Computed values

1. Ca3ScBN4 (space group C2/m): r2SCAN meta-GGA average volume per atom 13.9 Å3/atom
2. U3N5 (space group R-3m): r2SCAN meta-GGA average volume per atom 13.1 Å3/atom
3. tetragonal BaNi2As2 (space group I4/mmm): DFT (PBEsol) average volume per atom 19.3 Å3/atom
4. Ra2AgSb (space group Fm-3m): r2SCAN+rVV10 ΔE_f -0.75 eV/atom
5. orthorhombic BaF2 (space group Pnma): r2SCAN meta-GGA ρ_calc 5.43 g/cc, energy above the convex hull of competing phases 20 meV/atom, cohesive energy per atom 5.43 eV/atom [measured: density = 5.409 g/cm³ (orthorhombic); BaF2 (Fm-3m): cohesive energy = 5.31 eV per atom (heats of formation)]
6. Na3(OH)2Br (space group P21/m): DFT (PBE) ρ_calc 1.88 g/cc, cohesive energy per atom 3.29 eV/atom
7. LiLuO2 (space group R-3m): HSE06 hybrid DFT net magnetic moment μ 0.00 Bohr magnetons per atom
8. Sn9Si16O30S20 (space group C2): r2SCAN+rVV10 ρ_calc 3.21 g/cc, cohesive energy per atom 5.40 eV/atom
9. MnTiF5 (space group C2/c): r2SCAN+U largest atomic magnetic moment 4.18 μ_B, saturation magnetisation μ_0M_s 0.00 T, lowest energy among non-FM spin configurations, referenced to FM -7 meV per magnetic atom
10. ScO2 (space group P4_2/mnm): DFT (PBE) largest atomic magnetic moment 0.47 μ_B, saturation magnetisation μ_0M_s 0.30 T, magnitude of the spin polarisation of the Fermi-level density of states 100 %, lowest energy among non-FM spin configurations, referenced to FM 29 meV per magnetic atom
11. TiNbCSe (space group P63mc), no spin: DFT (PBE) shear elastic modulus 110 GPa, Young's modulus 271 GPa
12. AgCuSe (space group C2/m): r2SCAN meta-GGA calculated bandgap energy 0.00 eV
13. CuGaCr4O8 (space group F-43m): r2SCAN+U ρ_calc 5.42 g/cc, energy above the convex hull of competing phases 19 meV/atom
14. ClF5 (space group I4): HSE06 hybrid DFT calculated bandgap energy 5.20 eV
15. Mg2MnO4 (space group Cmmm): r2SCAN+U calculated bandgap energy 2.99 eV
16. CdMo6Se8 (space group R-3): r2SCAN meta-GGA ΔE_f -0.60 eV/atom